DFT results

amorphous SiO2 with 4.1 OH per nm², band of the symmetric C-H stretch of CH3 bonded to C (2 modes per cell) at the reacting site before the step O-H* + (O)2Hf(NEtMe)2* → (O)3Hf(NEtMe)* + HNEtMe (earlier: Hf(NEtMe)4 binds at O-H and loses NEtMe as HNEtMe, then the grafted group loses NEtMe as HNEtMe to another O-H), 1.5 nm² cell | r²SCAN+rVV10 (remark: such values missed their lab check in r2SCAN+rVV10; one small patch, and a learned potential made the glass) | harmonic band position averaged over modes with intensities as weights 3001 1/cm | anharmonic vibrational frequency in the Morse approximation 2873 1/cm | ω_harm (D in place of H) 2161 1/cm
β-phase Si₃N₄ (0001) surface with areal densities of 6.0 NH₂/nm² and 6.0 NH/nm², band of the symmetric Ru-C stretch of CH bonded to two C and Ru (mixed with the skeletal bend at Ru bonded to five C and N; one mode per cell) at the reacting site after the step N-H* + Ru(EtCp)(dmpd) → N-Ru(EtCp)* + Hdmpd (dmpd = 2,4-dimethylpentadienyl), cell area 1.5 nm² | DFT-PBEsol (remark: such values missed their lab check in r2SCAN+rVV10; the product may have lower forms; less sure, as it couples to atoms that were held) | harmonic vibrational frequency 416 1/cm